DFT results

Formula, System, Method, Remark, Result
a 5-layer stack of WS2 in AbA CaC BcB CbC BaB stacking, "sites lettered from the bottom, anions in capitals", r²SCAN+rVV10, not checked against measurements, conduction band minimum relative to the vacuum above (at 0.53 of the way from Γ to K) -4.113 eV; share of the conduction band minimum on layer 1 from the bottom 3 %; share of the conduction band minimum on layer 2 from the bottom 15 %; share of the conduction band minimum on layer 3 from the bottom 39 %; share of the conduction band minimum on layer 4 from the bottom 35 %; share of the conduction band minimum on layer 5 from the bottom 8 %
5-layer stack of WSe2 in AbA BcB AbA BcB CbC stacking, "stacking listed bottom to top, anions in uppercase", rev-vdW-DF2 with spin-orbit coupling, not checked against measurements, conduction band minimum relative to the vacuum above (at 0.56 of the way from Γ to K) -4.143 eV; share of the conduction band minimum on layer 1 from the bottom 11 %; share of the conduction band minimum on layer 2 from the bottom 24 %; share of the conduction band minimum on layer 3 from the bottom 40 %; share of the conduction band minimum on layer 4 from the bottom 22 %; share of the conduction band minimum on layer 5 from the bottom 4 %
a 5-layer stack of MoS2 in AbA CaC BcB AbA BaB stacking, "sites lettered from the bottom, anions in capitals", HSE06 on r²SCAN+rVV10 geometries, not checked against measurements, conduction band minimum relative to the vacuum above (at K) -4.218 eV; share of the conduction band minimum on layer 1 from the bottom 0.00 %; share of the conduction band minimum on layer 2 from the bottom 0.00 %; share of the conduction band minimum on layer 3 from the bottom 0.00 %; share of the conduction band minimum on layer 4 from the bottom 100 %; share of the conduction band minimum on layer 5 from the bottom 0.00 %